{"formula": "zinc-blende GaAs", "sg": "F-43m", "case": "interstitial W, charge +2, spin 1, about C3v symmetry, nucleus: As with 4 Ga at 2.50 to 2.53 Å and 1 W at 2.78 Å, 2.78 Å from the atom with the most spin, mean of 3 alike", "xc": "HSE06", "remark": "the isotropic part lacks core polarization; in a test radical the isotropic part was over 25% off the all-electron value", "smallest-magnitude principal value of the ⁷⁵As hyperfine tensor [MHz]": -9.91, "intermediate-magnitude principal value of the ⁷⁵As hyperfine tensor [MHz]": -19.5, "arsenic-75 hyperfine tensor eigenvalue with the largest absolute value [MHz]": 37.0}